r2SCAN with semicore states run on non-crystalline InGaZnO₄ formed by cooling at 270 kelvin per picosecond, O atom (bonded to 2 In and 2 Ga at 1.89 to 2.23 Å), sample 3, generated by quenching, no defect introduced (remark: such values missed their lab check; a learned potential made the glass) finished: nuclear quadrupole coupling constant C_Q of ¹⁷O = -2.01 MHz